Relaxed structures from a DFT study of SiH3N(CH3)2 adsorbed on Si-terminated NbSi2(10-12) precovered with 16.9 Nb per nm²

They can include metastable forms and reference structures, such as a clean host or a free molecule. Learned potentials proposed many of the starting structures, and made any amorphous part.

A slab (Nb53Si60), relaxed in rev-vdW-DF2 with the first 45 atoms held:
113
Lattice="14.3393 0 0 -4.658 10.7008 0 0 0 25" pbc="T T F"
Si 10.837 1.617 6
Si 6.56 2.243 6.037
Si -0.275 5.184 6
Si 9.787 5.81 6.037
Si 2.952 8.751 6
Si -1.325 9.377 6.037
Si 13.782 0.504 6.487
Si 2.67 4.071 6.487
Si 5.897 7.638 6.487
Nb 8.364 0.541 6.881
Si 4.105 1.081 6.863
Nb 11.592 4.108 6.881
Si 7.332 4.648 6.863
Nb 0.479 7.674 6.881
Si 10.559 8.215 6.863
Nb 0.284 2.986 7.313
Nb 3.511 6.553 7.313
Nb 6.738 10.12 7.313
Nb 1.702 0.082 7.744
Nb 4.929 3.648 7.744
Nb 8.156 7.215 7.744
Si 9.119 3.031 7.763
Si -1.993 6.598 7.763
Si 1.234 10.165 7.763
Si 12.238 1.901 8.138
Si 1.126 5.468 8.138
Si 4.353 9.035 8.138
Si 6.803 2.023 8.588
Si 2.526 2.649 8.626
Si 10.03 5.59 8.588
Si 5.753 6.216 8.626
Si -1.082 9.157 8.588
Si 8.981 9.783 8.626
Si 9.748 0.911 9.076
Si -1.364 4.478 9.076
Si 1.863 8.045 9.076
Nb 4.331 0.947 9.47
Si 0.071 1.487 9.451
Nb 7.558 4.514 9.47
Si 3.298 5.054 9.451
Nb 10.785 8.081 9.47
Si 6.525 8.621 9.451
Nb 10.589 3.393 9.901
Nb -0.523 6.96 9.901
Nb 2.704 10.526 9.901
Nb 12.002 0.472 10.331
Nb 0.899 4.026 10.317
Si 5.083 3.419 10.38
Si 8.317 7.002 10.35
Nb 4.127 7.603 10.354
Si -2.787 10.563 10.382
Si 8.207 2.296 10.713
Si 11.394 5.871 10.731
Si 0.283 9.459 10.721
Si 1.768 6.542 11.149
Si 2.775 2.412 11.235
Si 12.828 3.006 11.171
Si 6.015 5.98 11.222
Si 9.233 9.558 11.237
Si 4.973 10.158 11.177
Si 8.999 4.839 11.626
Si 5.695 1.238 11.675
Si -2.224 8.394 11.706
Si -0.795 5.431 11.947
Nb 0.283 1.361 12.026
Si 10.357 1.898 12.026
Si 2.445 9.043 12.026
Nb 3.585 4.929 12.15
Nb 6.782 8.485 12.094
Nb 6.664 3.741 12.444
Nb 9.766 7.315 12.498
Nb 3.241 0.2 12.649
Nb 0.076 7.884 12.711
Nb 8.002 0.8 12.814
Si 12.14 0.263 12.942
Si 1.048 3.865 12.887
Nb 11.281 4.34 12.854
Si 4.359 7.467 12.953
Si 3.619 2.695 13.622
Si 7.037 6.345 13.557
Si -4.044 9.936 13.575
Si 1.802 6.417 13.7
Si 5.228 10.073 13.844
Si 13.086 2.811 14.023
Nb 5.658 1.266 14.343
Nb 8.941 4.815 14.275
Nb -2.118 8.386 14.401
Nb -0.667 5.467 14.477
Si 0.133 9.636 14.459
Nb 10.489 1.877 14.579
Si 7.789 2.631 14.644
Nb 2.641 8.971 14.562
Nb 1.301 1.793 14.674
Si 10.971 6.251 14.7
Nb 5.396 4.219 14.808
Nb 8.622 8.104 14.915
Nb 13.276 0.548 15.205
Nb 2.145 4.355 15.174
Nb 5.729 8.021 15.169
Nb 3.75 6.429 15.286
Nb 3.024 0.041 15.878
Nb 8.376 0.448 15.933
Nb 0.498 7.512 15.89
Nb 11.556 4.001 15.968
Nb 6.699 10.184 16.192
Nb 7.198 5.657 16.282
Nb 3.836 2.364 16.391
Nb -0.064 3.624 16.425
Nb 0.995 10.527 16.733
Nb 9.038 3.238 16.814
Nb -1.786 6.376 16.755
Nb 6.501 2.453 16.945
Nb 9.542 6.055 16.883

A slab (Nb53Si60), relaxed in rev-vdW-DF2 with the first 45 atoms held:
113
Lattice="14.3393 0 0 -4.658 10.7008 0 0 0 25" pbc="T T F"
Si 10.837 1.617 6
Si 6.56 2.243 6.037
Si -0.275 5.184 6
Si 9.787 5.81 6.037
Si 2.952 8.751 6
Si -1.325 9.377 6.037
Si 13.782 0.504 6.487
Si 2.67 4.071 6.487
Si 5.897 7.638 6.487
Nb 8.364 0.541 6.881
Si 4.105 1.081 6.863
Nb 11.592 4.108 6.881
Si 7.332 4.648 6.863
Nb 0.479 7.674 6.881
Si 10.559 8.215 6.863
Nb 0.284 2.986 7.313
Nb 3.511 6.553 7.313
Nb 6.738 10.12 7.313
Nb 1.702 0.082 7.744
Nb 4.929 3.648 7.744
Nb 8.156 7.215 7.744
Si 9.119 3.031 7.763
Si -1.993 6.598 7.763
Si 1.234 10.165 7.763
Si 12.238 1.901 8.138
Si 1.126 5.468 8.138
Si 4.353 9.035 8.138
Si 6.803 2.023 8.588
Si 2.526 2.649 8.626
Si 10.03 5.59 8.588
Si 5.753 6.216 8.626
Si -1.082 9.157 8.588
Si 8.981 9.783 8.626
Si 9.748 0.911 9.076
Si -1.364 4.478 9.076
Si 1.863 8.045 9.076
Nb 4.331 0.947 9.47
Si 0.071 1.487 9.451
Nb 7.558 4.514 9.47
Si 3.298 5.054 9.451
Nb 10.785 8.081 9.47
Si 6.525 8.621 9.451
Nb 10.589 3.393 9.901
Nb -0.523 6.96 9.901
Nb 2.704 10.526 9.901
Nb 12.016 0.476 10.34
Si 5.069 3.43 10.345
Nb 4.1 7.603 10.299
Nb 0.9 4.043 10.371
Si 8.315 6.976 10.382
Si -2.795 10.574 10.408
Si 8.199 2.303 10.733
Si 11.413 5.867 10.72
Si 0.302 9.449 10.694
Si 4.972 10.162 11.112
Si 2.766 2.411 11.247
Si 12.87 2.986 11.234
Si 6.007 5.992 11.165
Si 1.739 6.578 11.207
Si 9.225 9.53 11.172
Si 5.788 1.274 11.601
Si -2.156 8.4 11.602
Si 8.901 4.828 11.718
Si 10.352 1.9 12.018
Nb 6.719 8.475 11.993
Si 2.414 9.089 12.005
Si -0.789 5.501 12.068
Nb 0.329 1.305 12.221
Nb 3.577 4.958 12.153
Nb 3.435 0.213 12.521
Nb 6.549 3.739 12.466
Nb 9.817 7.263 12.515
Nb 8.098 0.748 12.841
Nb 11.215 4.384 12.807
Si 4.298 7.63 12.82
Nb 0.133 8.017 12.825
Si 12.102 0.253 12.956
Si 1.101 3.891 12.976
Si 3.965 2.776 13.459
Si 9.765 9.582 13.544
Si 6.439 6.284 13.627
Si 12.865 2.8 13.882
Si 1.84 6.459 13.867
Nb 5.846 1.12 14.19
Nb -2.222 8.294 14.179
Si 5.13 9.879 14.163
Nb 8.719 5.134 14.478
Nb 10.4 1.929 14.581
Si 7.823 2.683 14.575
Nb -0.662 5.403 14.613
Nb 2.525 9.05 14.578
Si 11.053 6.094 14.652
Nb 7.443 8.574 14.661
Nb 1.748 0.239 14.837
Si -0.281 9.834 14.757
Nb 5.654 4.187 15.084
Nb 2.601 4.393 15.102
Nb 4.136 6.678 15.144
Nb 13.288 0.577 15.219
Nb 0.654 2.749 15.253
Nb 9.815 8.032 15.79
Nb 3.818 1.664 15.852
Nb 0.458 7.617 15.913
Nb 8.258 0.511 16.026
Nb 11.465 3.978 15.971
Nb 7.06 6.369 16.235
Nb 4.984 8.64 16.544
Nb 6.346 10.698 16.483
Nb 8.869 3.603 16.655
Nb -2.088 6.923 16.767
Nb 1.127 10.266 16.825
Nb 6.286 2.314 16.876
Nb -1.786 9.427 16.872

A slab (Nb53Si60), relaxed in rev-vdW-DF2 with the first 45 atoms held:
113
Lattice="14.3393 0 0 -4.658 10.7008 0 0 0 25" pbc="T T F"
Si 10.837 1.617 6
Si 6.56 2.243 6.037
Si -0.275 5.184 6
Si 9.787 5.81 6.037
Si 2.952 8.751 6
Si -1.325 9.377 6.037
Si 13.782 0.504 6.487
Si 2.67 4.071 6.487
Si 5.897 7.638 6.487
Nb 8.364 0.541 6.881
Si 4.105 1.081 6.863
Nb 11.592 4.108 6.881
Si 7.332 4.648 6.863
Nb 0.479 7.674 6.881
Si 10.559 8.215 6.863
Nb 0.284 2.986 7.313
Nb 3.511 6.553 7.313
Nb 6.738 10.12 7.313
Nb 1.702 0.082 7.744
Nb 4.929 3.648 7.744
Nb 8.156 7.215 7.744
Si 9.119 3.031 7.763
Si -1.993 6.598 7.763
Si 1.234 10.165 7.763
Si 12.238 1.901 8.138
Si 1.126 5.468 8.138
Si 4.353 9.035 8.138
Si 6.803 2.023 8.588
Si 2.526 2.649 8.626
Si 10.03 5.59 8.588
Si 5.753 6.216 8.626
Si -1.082 9.157 8.588
Si 8.981 9.783 8.626
Si 9.748 0.911 9.076
Si -1.364 4.478 9.076
Si 1.863 8.045 9.076
Nb 4.331 0.947 9.47
Si 0.071 1.487 9.451
Nb 7.558 4.514 9.47
Si 3.298 5.054 9.451
Nb 10.785 8.081 9.47
Si 6.525 8.621 9.451
Nb 10.589 3.393 9.901
Nb -0.523 6.96 9.901
Nb 2.704 10.526 9.901
Nb 12.002 0.472 10.332
Nb 0.899 4.026 10.317
Si 8.316 7.002 10.349
Si 5.083 3.419 10.38
Nb 4.127 7.603 10.355
Si -2.787 10.563 10.382
Si 8.207 2.295 10.713
Si 11.394 5.871 10.731
Si 0.283 9.46 10.722
Si 1.767 6.543 11.148
Si 2.775 2.411 11.235
Si 12.828 3.006 11.17
Si 6.015 5.98 11.222
Si 9.234 9.558 11.236
Si 4.973 10.158 11.179
Si 9 4.838 11.627
Si 5.695 1.24 11.675
Si -2.225 8.394 11.707
Si -0.793 5.431 11.947
Nb 0.282 1.36 12.026
Si 10.356 1.901 12.028
Si 2.445 9.043 12.026
Nb 3.583 4.928 12.147
Nb 6.782 8.485 12.094
Nb 6.663 3.743 12.442
Nb 9.764 7.313 12.498
Nb 3.241 0.202 12.648
Nb 0.076 7.885 12.712
Nb 8.003 0.8 12.816
Si 12.137 0.268 12.94
Si 1.049 3.864 12.886
Nb 11.284 4.34 12.855
Si 4.356 7.461 12.955
Si 7.056 6.346 13.55
Si 3.618 2.698 13.622
Si -4.047 9.932 13.572
Si 1.802 6.416 13.695
Si 5.226 10.069 13.847
Si 13.087 2.807 14.026
Nb 5.657 1.271 14.343
Nb 8.949 4.811 14.276
Nb -2.116 8.391 14.405
Nb -0.667 5.466 14.477
Si 0.135 9.64 14.458
Nb 10.489 1.873 14.582
Si 7.787 2.635 14.643
Nb 2.642 8.976 14.561
Nb 1.301 1.79 14.675
Si 10.974 6.253 14.702
Nb 5.392 4.237 14.8
Nb 8.642 8.095 14.926
Nb 13.278 0.541 15.202
Nb 2.142 4.357 15.174
Nb 5.729 8.007 15.16
Nb 3.733 6.438 15.302
Nb 3.029 0.04 15.884
Nb 8.372 0.451 15.935
Nb 0.501 7.513 15.888
Nb 11.559 4.001 15.967
Nb 6.706 10.164 16.185
Nb 7.201 5.649 16.279
Nb 3.842 2.37 16.387
Nb -0.063 3.619 16.428
Nb 0.998 10.534 16.733
Nb 9.039 3.227 16.817
Nb -1.781 6.377 16.753
Nb 6.5 2.47 16.942
Nb 9.546 6.047 16.886

A slab (C2H9NNb53Si61), relaxed in rev-vdW-DF2 with the first 45 atoms held:
126
Lattice="14.3393 0 0 -4.658 10.7008 0 0 0 27.5" pbc="T T F"
Si 10.837 1.617 6
Si 6.56 2.243 6.037
Si -0.275 5.184 6
Si 9.787 5.81 6.037
Si 2.952 8.751 6
Si -1.325 9.377 6.037
Si 13.782 0.504 6.487
Si 2.67 4.071 6.487
Si 5.897 7.638 6.487
Nb 8.364 0.541 6.881
Si 4.105 1.081 6.863
Nb 11.592 4.108 6.881
Si 7.332 4.648 6.863
Nb 0.479 7.674 6.881
Si 10.559 8.215 6.863
Nb 0.284 2.986 7.313
Nb 3.511 6.553 7.313
Nb 6.738 10.12 7.313
Nb 1.702 0.082 7.744
Nb 4.929 3.648 7.744
Nb 8.156 7.215 7.744
Si 9.119 3.031 7.763
Si -1.993 6.598 7.763
Si 1.234 10.165 7.763
Si 12.238 1.901 8.138
Si 1.126 5.468 8.138
Si 4.353 9.035 8.138
Si 6.803 2.023 8.588
Si 2.526 2.649 8.626
Si 10.03 5.59 8.588
Si 5.753 6.216 8.626
Si -1.082 9.157 8.588
Si 8.981 9.783 8.626
Si 9.748 0.911 9.076
Si -1.364 4.478 9.076
Si 1.863 8.045 9.076
Nb 4.331 0.947 9.47
Si 0.071 1.487 9.451
Nb 7.558 4.514 9.47
Si 3.298 5.054 9.451
Nb 10.785 8.081 9.47
Si 6.525 8.621 9.451
Nb 10.589 3.393 9.901
Nb -0.523 6.96 9.901
Nb 2.704 10.526 9.901
Si -2.816 10.557 10.348
Nb 12.006 0.467 10.362
Si 5.075 3.429 10.354
Nb 0.897 4.039 10.357
Si 8.299 6.996 10.35
Nb 4.125 7.607 10.365
Si 8.195 2.304 10.696
Si 11.419 5.874 10.699
Si 0.309 9.44 10.69
Si 2.776 2.421 11.219
Si 12.857 3.003 11.187
Si 6.009 5.985 11.22
Si 1.744 6.575 11.17
Si 9.22 9.529 11.205
Si 4.963 10.143 11.206
Si 5.716 1.27 11.649
Si 8.961 4.816 11.627
Si -2.186 8.379 11.663
Si 10.322 1.945 12.03
Si -0.787 5.502 12.023
Si 2.441 9.072 12.025
Nb 0.299 1.346 12.134
Nb 3.537 4.917 12.108
Nb 6.764 8.476 12.133
Nb 3.355 0.177 12.448
Nb 6.598 3.74 12.436
Nb 9.783 7.279 12.476
Nb 7.999 0.86 12.816
Nb 11.248 4.397 12.803
Nb 0.107 7.964 12.771
Si 12.119 0.329 12.975
Si 1.031 3.886 12.968
Si 4.243 7.449 12.981
Si -4.024 9.821 13.421
Si 7.116 6.317 13.549
Si 3.788 2.749 13.551
Si 1.833 6.451 13.739
Si 12.894 2.802 13.819
Si 5.014 9.987 13.827
Nb 5.684 1.252 14.33
Nb 8.98 4.759 14.28
Nb -2.184 8.326 14.347
Nb 10.379 1.858 14.586
Nb -0.665 5.446 14.556
Nb 2.531 9.043 14.561
Si -0.111 9.736 14.601
Si 7.721 2.682 14.715
Si 11.012 6.167 14.708
Nb 5.482 4.454 14.844
Nb 2.43 0.732 14.914
Nb 8.918 7.885 15.014
Nb 13.695 0.621 15.075
Nb 2.434 4.412 15.1
Nb 5.678 7.862 15.077
Nb 0.503 2.868 15.432
Nb 6.961 10.039 15.53
Nb 3.618 6.558 15.606
Nb 0.563 7.596 15.932
Nb 8.26 0.468 15.969
Nb 11.631 3.989 15.998
Nb 4.008 2.278 16.321
Nb 7.268 5.651 16.316
H 0.124 1.386 16.706
Nb -1.827 6.673 16.763
Nb -1.567 9.379 16.779
Nb 1.03 10.389 16.757
Nb 9.67 5.958 16.946
Si 11.19 1.538 16.986
Nb 6.424 2.604 16.95
Nb 9.034 3.173 16.976
H 12.354 2.645 17.331
H 11.922 0.124 17.387
H 4.533 10.67 18.27
N 10.191 1.847 18.51
C 9.55 0.644 19.074
H 11.309 3.516 19.206
C 10.814 2.621 19.608
H 10.275 0.06 19.672
H 8.688 0.915 19.702
H 11.563 2.008 20.143
H 10.039 2.938 20.324

A slab (C2H9NNb53Si61), relaxed in rev-vdW-DF2 with the first 45 atoms held:
126
Lattice="14.3393 0 0 -4.658 10.7008 0 0 0 27.5" pbc="T T F"
Si 10.837 1.617 6
Si 6.56 2.243 6.037
Si -0.275 5.184 6
Si 9.787 5.81 6.037
Si 2.952 8.751 6
Si -1.325 9.377 6.037
Si 13.782 0.504 6.487
Si 2.67 4.071 6.487
Si 5.897 7.638 6.487
Nb 8.364 0.541 6.881
Si 4.105 1.081 6.863
Nb 11.592 4.108 6.881
Si 7.332 4.648 6.863
Nb 0.479 7.674 6.881
Si 10.559 8.215 6.863
Nb 0.284 2.986 7.313
Nb 3.511 6.553 7.313
Nb 6.738 10.12 7.313
Nb 1.702 0.082 7.744
Nb 4.929 3.648 7.744
Nb 8.156 7.215 7.744
Si 9.119 3.031 7.763
Si -1.993 6.598 7.763
Si 1.234 10.165 7.763
Si 12.238 1.901 8.138
Si 1.126 5.468 8.138
Si 4.353 9.035 8.138
Si 6.803 2.023 8.588
Si 2.526 2.649 8.626
Si 10.03 5.59 8.588
Si 5.753 6.216 8.626
Si -1.082 9.157 8.588
Si 8.981 9.783 8.626
Si 9.748 0.911 9.076
Si -1.364 4.478 9.076
Si 1.863 8.045 9.076
Nb 4.331 0.947 9.47
Si 0.071 1.487 9.451
Nb 7.558 4.514 9.47
Si 3.298 5.054 9.451
Nb 10.785 8.081 9.47
Si 6.525 8.621 9.451
Nb 10.589 3.393 9.901
Nb -0.523 6.96 9.901
Nb 2.704 10.526 9.901
Si -2.817 10.554 10.344
Nb 12.013 0.475 10.359
Si 5.083 3.433 10.358
Nb 0.894 4.037 10.359
Si 8.301 6.994 10.358
Nb 4.125 7.601 10.366
Si 8.199 2.305 10.701
Si 11.413 5.878 10.703
Si 0.31 9.436 10.686
Si 2.781 2.423 11.206
Si 12.846 3.014 11.194
Si 6.008 5.978 11.235
Si 1.74 6.567 11.179
Si 9.22 9.536 11.206
Si 4.975 10.141 11.18
Si 5.73 1.265 11.633
Si 8.954 4.822 11.641
Si -2.188 8.384 11.657
Si 10.332 1.94 12.036
Si -0.787 5.507 12.034
Si 2.437 9.068 12.014
Nb 0.309 1.348 12.084
Nb 3.535 4.908 12.127
Nb 6.76 8.471 12.145
Nb 3.36 0.182 12.419
Nb 6.607 3.728 12.457
Nb 9.774 7.299 12.492
Nb 8.015 0.831 12.806
Nb 11.238 4.419 12.815
Nb 0.102 7.983 12.783
Si 12.123 0.319 12.976
Si 1.001 3.867 12.973
Si 4.252 7.431 12.979
Si 3.814 2.715 13.527
Si -4.091 9.844 13.45
Si 7.073 6.326 13.602
Si 1.762 6.376 13.733
Si 12.911 2.871 13.819
Si 5.085 9.988 13.768
Nb 5.723 1.202 14.3
Nb 8.945 4.76 14.31
Nb -2.206 8.362 14.327
Nb 2.516 9.014 14.534
Nb 10.471 1.887 14.584
Nb -0.681 5.443 14.585
Si -0.139 9.763 14.642
Si 7.77 2.603 14.703
Si 10.975 6.2 14.716
Nb 2.282 0.768 14.832
Nb 5.506 4.356 14.885
Nb 13.589 0.732 15.035
Nb 8.86 7.924 15.04
Nb 2.391 4.277 15.095
Nb 5.601 7.898 15.149
Nb 3.61 6.459 15.466
Nb 0.385 2.861 15.629
Nb 6.901 10.051 15.681
Nb 0.545 7.603 15.925
Nb 8.39 0.353 15.967
Nb 11.63 4.067 16.08
Nb 4.017 2.096 16.288
Nb 7.237 5.681 16.331
H 5.166 9.459 16.519
Nb -1.885 6.834 16.758
Nb -1.577 9.478 16.788
Nb 1.157 10.293 16.787
Nb 6.436 2.425 16.944
Nb 9.018 3.152 16.906
Nb 9.636 6.013 16.952
Si 11.175 1.564 17.06
H -0.265 1.68 17.351
H 11.66 0.087 17.579
N 12.324 2.776 17.946
H 0.033 3.424 17.967
H 9.96 1.82 18.111
C -0.583 2.496 18.069
H -0.325 2.055 19.049
C 11.866 3.342 19.237
H 10.798 3.594 19.193
H 12.424 4.266 19.458
H 12.03 2.618 20.058

A slab (C2H9NNb53Si61), relaxed in rev-vdW-DF2 with the first 45 atoms held:
126
Lattice="14.3393 0 0 -4.658 10.7008 0 0 0 27.5" pbc="T T F"
Si 10.837 1.617 6
Si 6.56 2.243 6.037
Si -0.275 5.184 6
Si 9.787 5.81 6.037
Si 2.952 8.751 6
Si -1.325 9.377 6.037
Si 13.782 0.504 6.487
Si 2.67 4.071 6.487
Si 5.897 7.638 6.487
Nb 8.364 0.541 6.881
Si 4.105 1.081 6.863
Nb 11.592 4.108 6.881
Si 7.332 4.648 6.863
Nb 0.479 7.674 6.881
Si 10.559 8.215 6.863
Nb 0.284 2.986 7.313
Nb 3.511 6.553 7.313
Nb 6.738 10.12 7.313
Nb 1.702 0.082 7.744
Nb 4.929 3.648 7.744
Nb 8.156 7.215 7.744
Si 9.119 3.031 7.763
Si -1.993 6.598 7.763
Si 1.234 10.165 7.763
Si 12.238 1.901 8.138
Si 1.126 5.468 8.138
Si 4.353 9.035 8.138
Si 6.803 2.023 8.588
Si 2.526 2.649 8.626
Si 10.03 5.59 8.588
Si 5.753 6.216 8.626
Si -1.082 9.157 8.588
Si 8.981 9.783 8.626
Si 9.748 0.911 9.076
Si -1.364 4.478 9.076
Si 1.863 8.045 9.076
Nb 4.331 0.947 9.47
Si 0.071 1.487 9.451
Nb 7.558 4.514 9.47
Si 3.298 5.054 9.451
Nb 10.785 8.081 9.47
Si 6.525 8.621 9.451
Nb 10.589 3.393 9.901
Nb -0.523 6.96 9.901
Nb 2.704 10.526 9.901
Si -2.818 10.554 10.345
Nb 12.009 0.468 10.359
Si 5.083 3.434 10.357
Nb 0.895 4.037 10.357
Si 8.299 6.997 10.355
Nb 4.124 7.602 10.364
Si 8.199 2.312 10.689
Si 11.416 5.878 10.698
Si 0.309 9.436 10.69
Si 2.779 2.421 11.21
Si 12.85 3.009 11.186
Si 6.008 5.98 11.225
Si 1.742 6.572 11.184
Si 9.226 9.531 11.206
Si 4.969 10.137 11.193
Si 5.713 1.265 11.641
Si 8.957 4.828 11.629
Si -2.185 8.386 11.664
Si 10.327 1.938 12.03
Si -0.789 5.507 12.025
Si 2.436 9.073 12.032
Nb 0.299 1.344 12.115
Nb 3.533 4.903 12.125
Nb 6.768 8.47 12.137
Nb 3.349 0.177 12.426
Nb 6.614 3.732 12.447
Nb 9.79 7.292 12.479
Nb 8.001 0.861 12.786
Nb 11.234 4.411 12.799
Nb 0.105 7.977 12.787
Si 12.126 0.319 12.959
Si 1.01 3.868 12.966
Si 4.235 7.441 12.968
Si 3.818 2.704 13.526
Si -4.075 9.832 13.456
Si 7.089 6.301 13.551
Si 12.908 2.833 13.776
Si 1.791 6.407 13.755
Si 5.007 9.98 13.774
Nb 5.734 1.214 14.328
Nb 8.954 4.745 14.292
Nb -2.185 8.353 14.351
Nb 10.446 1.864 14.569
Nb -0.669 5.448 14.558
Nb 2.524 9.026 14.57
Si 7.766 2.61 14.729
Si 10.98 6.188 14.703
Si -0.122 9.773 14.653
Nb 2.296 0.757 14.852
Nb 5.486 4.403 14.862
Nb 8.852 7.907 14.999
Nb 13.57 0.717 15.058
Nb 2.416 4.309 15.082
Nb 5.649 7.871 15.07
Nb 0.417 2.899 15.529
Nb 3.631 6.483 15.529
Nb 6.901 10.029 15.481
Nb 0.527 7.608 15.936
Nb 8.428 0.392 15.999
Nb 11.613 3.98 15.951
Nb 4.05 2.084 16.279
Nb 7.243 5.693 16.288
Nb 9.19 3.28 16.805
Nb -1.865 6.669 16.756
Nb -1.598 9.438 16.78
Nb 1.123 10.232 16.92
Nb 6.461 2.515 17.013
Nb 9.693 6.029 16.962
H 4.289 10.531 17.762
Si 7.814 0.848 18.504
H 3.462 8.634 18.546
H 6.675 2.023 18.874
N 2.037 10.146 19.008
C 2.752 8.891 19.342
H 2.025 8.069 19.447
H 8.689 1.102 19.705
H 5.173 0.666 19.857
C 1.078 10.455 20.093
H 0.369 9.619 20.207
H 3.302 9.005 20.294
H 1.612 10.6 21.05

A slab (Nb53Si60), relaxed in rev-vdW-DF2 with the first 45 atoms held:
113
Lattice="14.3393 0 0 -4.658 10.7008 0 0 0 27.5" pbc="T T F"
Si 10.837 1.617 6
Si 6.56 2.243 6.037
Si -0.275 5.184 6
Si 9.787 5.81 6.037
Si 2.952 8.751 6
Si -1.325 9.377 6.037
Si 13.782 0.504 6.487
Si 2.67 4.071 6.487
Si 5.897 7.638 6.487
Nb 8.364 0.541 6.881
Si 4.105 1.081 6.863
Nb 11.592 4.108 6.881
Si 7.332 4.648 6.863
Nb 0.479 7.674 6.881
Si 10.559 8.215 6.863
Nb 0.284 2.986 7.313
Nb 3.511 6.553 7.313
Nb 6.738 10.12 7.313
Nb 1.702 0.082 7.744
Nb 4.929 3.648 7.744
Nb 8.156 7.215 7.744
Si 9.119 3.031 7.763
Si -1.993 6.598 7.763
Si 1.234 10.165 7.763
Si 12.238 1.901 8.138
Si 1.126 5.468 8.138
Si 4.353 9.035 8.138
Si 6.803 2.023 8.588
Si 2.526 2.649 8.626
Si 10.03 5.59 8.588
Si 5.753 6.216 8.626
Si -1.082 9.157 8.588
Si 8.981 9.783 8.626
Si 9.748 0.911 9.076
Si -1.364 4.478 9.076
Si 1.863 8.045 9.076
Nb 4.331 0.947 9.47
Si 0.071 1.487 9.451
Nb 7.558 4.514 9.47
Si 3.298 5.054 9.451
Nb 10.785 8.081 9.47
Si 6.525 8.621 9.451
Nb 10.589 3.393 9.901
Nb -0.523 6.96 9.901
Nb 2.704 10.526 9.901
Si -2.818 10.553 10.348
Nb 12.009 0.471 10.359
Si 5.08 3.434 10.355
Nb 0.896 4.038 10.359
Si 8.3 6.999 10.358
Nb 4.124 7.604 10.366
Si 8.199 2.308 10.691
Si 11.417 5.88 10.697
Si 0.308 9.437 10.689
Si 2.778 2.421 11.208
Si 12.851 3.009 11.184
Si 6.008 5.981 11.222
Si 1.742 6.57 11.183
Si 9.224 9.53 11.209
Si 4.97 10.136 11.2
Si 5.716 1.268 11.632
Si 8.959 4.827 11.623
Si -2.183 8.385 11.662
Si 10.322 1.94 12.037
Si -0.787 5.507 12.025
Si 2.439 9.069 12.028
Nb 0.297 1.341 12.116
Nb 3.533 4.905 12.122
Nb 6.765 8.471 12.146
Nb 3.352 0.181 12.43
Nb 6.612 3.734 12.441
Nb 9.792 7.288 12.487
Nb 7.995 0.851 12.793
Nb 11.241 4.413 12.796
Nb 0.106 7.978 12.786
Si 12.131 0.315 12.954
Si 1.008 3.872 12.97
Si 4.24 7.437 12.974
Si 3.782 2.711 13.537
Si -4.086 9.829 13.467
Si 7.094 6.295 13.551
Si 12.914 2.839 13.782
Si 1.798 6.414 13.757
Si 4.991 9.983 13.804
Nb 5.702 1.221 14.303
Nb 8.967 4.745 14.281
Nb -2.192 8.347 14.346
Nb 10.442 1.849 14.577
Nb -0.664 5.447 14.558
Nb 2.531 9.026 14.565
Si -0.136 9.766 14.643
Si 7.741 2.638 14.695
Si 10.99 6.18 14.71
Nb 2.275 0.748 14.858
Nb 5.487 4.373 14.865
Nb 8.866 7.897 15.013
Nb 13.57 0.733 15.058
Nb 2.401 4.322 15.091
Nb 5.672 7.855 15.07
Nb 3.633 6.492 15.546
Nb 6.913 10.022 15.452
Nb 0.409 2.914 15.571
Nb 11.611 3.972 15.942
Nb 0.539 7.609 15.932
Nb 8.302 0.455 15.978
Nb 4.006 2.104 16.297
Nb 7.274 5.633 16.294
Nb 9.161 3.206 16.797
Nb -1.852 6.684 16.752
Nb -1.575 9.442 16.786
Nb 1.132 10.339 16.79
Nb 6.432 2.52 16.936
Nb 9.688 5.981 16.96
